{"compound": "PdAuNiSn2", "space_group": "P3m1", "system": "(11-20) surface, 8.7 Å film", "method": "LDA", "electronic density of states near the Fermi level (within about 0.2 eV) [states/eV per atom]": 0.493}
{"compound": "MnNi2Al3", "space_group": "P4/mmm, No. 123", "method": "LDA", "electronic density of states near the Fermi level (within about 0.2 eV) [states/eV per atom]": 0.458, "spin polarisation near the Fermi level [%]": -13.95, "largest single-site spin moment (m_max) [Bohr magnetons]": 2.281}
{"compound": "Sc2Ni3Si(10-10)", "space_group": "P63/mmc, No. 194", "system": "12.8 Å film", "method": "r2SCAN", "electronic density of states near the Fermi level (within about 0.2 eV) [states/eV per atom]": 0.696}
{"compound": "Mg3Y3IrZn2(10-10)", "space_group": "P-62m, No. 189", "system": "12.3 Å film", "method": "HSE06", "electronic density of states near the Fermi level (within about 0.2 eV) [states/eV per atom]": 0.800}
{"compound": "SnAsTe3", "space_group": "R3m, No. 160", "method": "HSE06", "electronic density of states near the Fermi level (within about 0.2 eV) [states/eV per atom]": 0.395}
{"compound": "Sc2Zn2Sn(100)", "space_group": "P4/mbm, No. 127", "system": "6.8 Å film", "method": "r2SCAN+SOC", "electronic density of states near the Fermi level (within about 0.2 eV) [states/eV per atom]": 0.663}
{"compound": "TaNiSi(10-10)", "space_group": "P-62m, No. 189", "system": "10.6 Å film", "method": "HSE06", "electronic density of states near the Fermi level (within about 0.2 eV) [states/eV per atom]": 0.403}
{"compound": "FrNa2Bi", "space_group": "Pmmn", "system": "(100) surface, 8.2 Å film", "method": "r2SCAN+D3(BJ)-ATM+SOC", "electronic density of states near the Fermi level (within about 0.2 eV) [states/eV per atom]": 0.425}
{"compound": "CaMgIn", "space_group": "P4/nmm", "method": "HISS", "remark": "doubtful", "electronic density of states near the Fermi level (within about 0.2 eV) [states/eV per atom]": 0.325}
{"compound": "InBiO2", "space_group": "R-3m", "method": "r2SCAN+D3(BJ)-ATM", "electronic density of states near the Fermi level (within about 0.2 eV) [states/eV per atom]": 0.135}
{"compound": "CaCo2Sn2", "space_group": "I4/mmm", "system": "(101) surface, 11.7 Å film", "method": "WC", "electronic density of states near the Fermi level (within about 0.2 eV) [states/eV per atom]": 0.908}
{"compound": "La3GaO(110)", "space_group": "P4/mmm, No. 123", "system": "10.7 Å film", "method": "HSE06", "electronic density of states near the Fermi level (within about 0.2 eV) [states/eV per atom]": 0.733}